Simulation summary

When the reaction (CH3)2NNH2* → CH3N(CH2)NH2* + H* on Ir(111) precovered with 2.9 PF3 per nm² (1.03 nm² cell) is calculated with harmonic transition-state theory on rev-vdW-DF2 (remark: this method missed its lab check on clean surfaces' barriers; may be too fast, as any rise to the separated fragments isn't counted), the log10 of the rate constant of the forward reaction in s⁻¹ at 200 °C is 4.2, the log10 of the rate constant of the forward reaction in s⁻¹ at 300 °C is 5.7 and the log10 of the rate constant of the forward reaction in s⁻¹ at 400 °C is 6.8.
We ran harmonic transition-state theory on rev-vdW-DF2 on the ALD surface step HCOOH* + F* → HCOO* + HF* on Rh(111) with 9.9 nm⁻² of preadsorbed F (cell cross-section 1.01 nm^2) (remark: this method missed its lab check on clean surfaces' barriers; only an estimate, as no saddle converged) and found that its common logarithm of the rate constant of the forward reaction in s⁻¹ per site, at 200 °C and unit coverages is 7.0, its common logarithm of the rate constant of the forward reaction in s⁻¹ per site, at 300 °C and unit coverages is 7.9 and its common logarithm of the rate constant of the forward reaction in s⁻¹ per site, at 400 °C and unit coverages is 8.5.
We ran harmonic transition-state theory on r²SCAN+rVV10//rev-vdW-DF2 on the reaction Ru(CH2CHCHCH2)(CO)3* → Ru(CO)3* + CH2CHCHCH2* on Ru(0001) precovered with 10.1 H per nm² (1.59 nm² cell) (remark: the same calculation in rev-vdW-DF2 missed its lab check on clean surfaces' barriers; a ligand is bound by another atom than usual; the barrier may be too high, as the path starts above the reactants' lowest state; the search may have missed a lower arrangement of the layer; no saddle was found on the path; may be too fast, as any rise to the separated fragments isn't counted) and found that its log10 of the rate constant of the forward reaction in s⁻¹ at 200 °C is 3.8, its log10 of the rate constant of the forward reaction in s⁻¹ at 300 °C is 5.7 and its log10 of the rate constant of the forward reaction in s⁻¹ at 400 °C is 7.1.